First-principles data

Within r2SCAN+rVV10, thallium titanium selenide (TlTiSe2) (R3m) is found to have a D_calc of 7.28 g/cm3, an E_coh per atom of 4.20 eV per atom and a Fermi-level density of states of 0.731 per eV per atom.

Within r²SCAN, Li2Mn3Cl2F8 (Cm) is found to have a D_calc of 3.10 g/cm3, a decomposition energy (negative if stable) of 60 meV/atom and an E_coh per atom of 4.15 eV per atom.

zinc hydroxyfluoride (Zn(OH)F) (P6_3mc) was studied in r2SCAN+rVV10, where its D_calc equals 4.47 g/cm3, its decomposition energy (negative if stable) equals 38 meV/atom and its E_coh per atom equals 3.75 eV per atom.

Within r2SCAN+rVV10, lithium magnesium iodide (Li2MgI4) (I-42m) is found to have a D_calc of 3.65 g/cm3, a decomposition energy (negative if stable) of 33 meV/atom and an E_coh per atom of 2.83 eV per atom.

Within r2SCAN+rVV10, Bi2Ge7Te10 (R3m) is found to have a D_calc of 6.75 g/cm3, a decomposition energy (negative if stable) of 48 meV/atom and an E_coh per atom of 3.16 eV per atom.

I7Cl (P1) was studied in r2SCAN+D4, where its D_calc equals 4.31 g/cm3.

Within r2SCAN+rVV10, Cs2KAgF6 (Fm-3m) is found to have a D_calc of 4.60 g/cm3, a decomposition energy (negative if stable) of -40 meV/atom and an E_coh per atom of 3.51 eV per atom.

Within PBE+U, Fe2GeO5 (I4_1/amd) is found to have a D_calc of 4.39 g/cm3.

cesium potassium titanium fluoride (Cs2KTiF6) (I4/mmm) was studied in r²SCAN, where its D_calc equals 4.12 g/cm3, its decomposition energy (negative if stable) equals -47 meV/atom and its E_coh per atom equals 4.58 eV per atom.

Within r2SCAN+rVV10, NaLi2WO3F3 (P2_1/m) is found to have a D_calc of 4.74 g/cm3, a decomposition energy (negative if stable) of 38 meV/atom and an E_coh per atom of 5.17 eV per atom.

Within r2SCAN+rVV10, mercury gold iodide (HgAuI3) (Cc) is found to have a D_calc of 6.80 g/cm3, a decomposition energy (negative if stable) of 45 meV/atom and an E_coh per atom of 1.95 eV per atom.

In experiments on HBO2 (phase not stated), the density is 2.49 g/cm³. Within r²SCAN, metaboric acid (HBO2) (R3) is found to have a D_calc of 2.52 g/cm3, a decomposition energy (negative if stable) of 40 meV/atom and an E_coh per atom of 5.49 eV per atom.

Within r2SCAN+rVV10, LiCu3S2 (C2/m) is found to have a D_calc of 4.73 g/cm3, a decomposition energy (negative if stable) of 43 meV/atom and an E_coh per atom of 3.86 eV per atom.

Within r²SCAN, lutetium silver niobium oxide (Lu2AgNbO6) (Pnnm) is found to have a D_calc of 7.99 g/cm3, a decomposition energy (negative if stable) of 60 meV/atom and an E_coh per atom of 6.49 eV per atom.

Within r2SCAN+rVV10, α-silver gallium oxide is found to have a D_calc of 7.35 g/cm3, a decomposition energy (negative if stable) of -67 meV/atom and an E_coh per atom of 4.44 eV per atom.

Measurements on HfTiO4 (Pbcn) find a density of 7.21 g/cm³. hafnium titanate (HfTiO4) (P2_1) was studied in r²SCAN, where its D_calc equals 7.86 g/cm3, its decomposition energy (negative if stable) equals 70 meV/atom and its E_coh per atom equals 7.23 eV per atom.

potassium rhenium iodide (KReI6) (P-1) was studied in r2SCAN+rVV10, where its D_calc equals 5.44 g/cm3, its E_coh per atom equals 2.61 eV per atom and its Fermi-level density of states equals 0.082 per eV per atom.

PtIBr (Cm) was studied in r2SCAN+rVV10, where its D_calc equals 7.39 g/cm3, its decomposition energy (negative if stable) equals 72 meV/atom and its E_coh per atom equals 3.18 eV per atom.

Within GGA-PBE, antimony(III) oxyfluoride (SbOF) (Ibam) is found to have a D_calc of 5.92 g/cm3, a decomposition energy (negative if stable) of 121 meV/atom and an E_coh per atom of 3.98 eV per atom.

rubidium nickel phosphide (Rb2NiP2) (Imma) was studied in r²SCAN, where its D_calc equals 2.27 g/cm3, its decomposition energy (negative if stable) equals 95 meV/atom and its E_coh per atom equals 3.05 eV per atom.

the Mg-Zr-Pt compound Mg2Zr7Pt (P4mm) was studied in r²SCAN, where its D_calc equals 6.61 g/cm3, its decomposition energy (negative if stable) equals 52 meV/atom and its Fermi-level density of states equals 0.83 per eV per atom.

In the lab, ZrTe5 (Cmcm) shows a density of 6.079 g/cm³ (298 K, pycnometry). zirconium pentatelluride (ZrTe5) (Cmcm) was studied in r2SCAN+D4, where its D_calc equals 5.87 g/cm3, its decomposition energy (negative if stable) equals -25 meV/atom and its Fermi-level density of states equals 0.02 per eV per atom.

lanthanum rhodium telluride (La2Rh2Te) (P6_3/mmc) was studied in r²SCAN, where its D_calc equals 7.46 g/cm3, its decomposition energy (negative if stable) equals 1 meV/atom, its E_coh per atom equals 5.37 eV per atom and its Fermi-level density of states equals 0.17 per eV per atom.

Rb2LiAlF6 (Fm-3m) was studied in r²SCAN, where its D_calc equals 4.02 g/cm3 and its E_coh per atom equals 4.64 eV per atom.

Within r²SCAN, the Zr-Ti-Fe-Co compound Zr6TiFe14Co8 (Fm-3m) is found to have a D_calc of 7.70 g/cm3, a decomposition energy (negative if stable) of 57 meV/atom, an E_coh per atom of 5.07 eV per atom and a Fermi-level density of states of 1.02 per eV per atom.

Within GGA-PBE, Gd2MoO4N (C2/m) is found to have a D_calc of 7.16 g/cm3, a decomposition energy (negative if stable) of 33 meV/atom and an E_coh per atom of 6.51 eV per atom.

Within r2SCAN+rVV10, sodium nickel cobalt oxide (Na3Ni4Co3O14) (R-3) (nonmagnetic calculation) is found to have a D_calc of 5.11 g/cm3 and an E_coh per atom of 4.52 eV per atom.

In experiments on Li2TiO3 (C2/c), the density is 3.43 g/cm³. lithium metatitanate (Li2TiO3) (C2/m) was studied in r2SCAN+U, where its D_calc equals 3.44 g/cm3 and its decomposition energy (negative if stable) equals -55 meV/atom.

Experiment gives Yb2O3 (Ia-3) a density of 9.21 g/cm³. Within r2SCAN+rVV10, ytterbium oxide (Yb2O3) (Pmma) is found to have a D_calc of 9.35 g/cm3, a decomposition energy (negative if stable) of 104 meV/atom and an E_coh per atom of 6.04 eV per atom.

Within r2SCAN+D4, Se2Br (Cm) is found to have a D_calc of 3.86 g/cm3 and a decomposition energy (negative if stable) of 99 meV/atom.

Cs2HfF6 (Cmcm) was studied in r²SCAN, where its D_calc equals 5.81 g/cm3, its decomposition energy (negative if stable) equals 45 meV/atom and its E_coh per atom equals 5.12 eV per atom.

Within r²SCAN, calcium carbide (Ca2C3) (Fdd2) is found to have a D_calc of 2.56 g/cm3, a decomposition energy (negative if stable) of 129 meV/atom and an E_coh per atom of 5.55 eV per atom.